First-principles data

At the r2SCAN+rVV10 level, the cubic GaAs(110)/rhombohedral RbLaO$_{2}$(10$\bar{1}$4) interface shows a work of separation of 0.58 J/m², a shortest distance across of 1.84 Å and an interface dipole of 2.04 eV.
At the r2SCAN+rVV10 level, the hexagonal MoP(10$\bar{1}$0)/hexagonal Ti$_{2}$AlC(0001) interface shows a work of separation of 4.98 J/m², a shortest distance across of 2.33 Å and a contact potential of 0.57 eV.
At the r2SCAN+rVV10 with HSE06 band edges level, Fm-3m Al(100) on Amm2 BaTiO3(100) (remark: this method failed a lab check: a barrier's change between two metals on one substrate) shows an electron barrier of 0.33 eV and a hole barrier of 3.18 eV.
According to r2SCAN+rVV10 with HSE06 band edges, the hexagonal BeO(10$\bar{1}$0)/orthorhombic Ge$_{2}$ON$_{2}$(010) heterointerface has a valence offset (film less substrate) of -1.45 eV and a conduction offset (film less substrate) of 3.69 eV.